First-principles data

Calculations on tetragonal ZrO2(100) surface (7.2 Å film) with vdW-DF yield a surface energy γ of 1.07 J/m2. Experimentally, ZrO2 (tetragonal, P42/nmc) has a mean surface energy of 0.9 J/m² (nanostructure, surface enthalpy, nanocrystalline samples, area from XRD crystallite size, oxide melt solution calorimetry).